DFT results

amorphous indium gallium oxide with an atomic In:Ga ratio of 2:1, O atom (bonded to 2 In and 1 Ga; 2.57 Å from the defect) at an O vacancy holding one H (charge +1; as H on metal; the missing O was bonded to 4 In; nearest metals In at 2.1 Å, In at 2.1 Å, In at 2.4 Å, In at 2.5 Å and Ga at 3.4 Å) | LAK on r2SCAN geometries (remark: such values missed their lab check; a learned potential made the glass) | nuclear quadrupole coupling constant C_Q of ¹⁷O: 3.83 MHz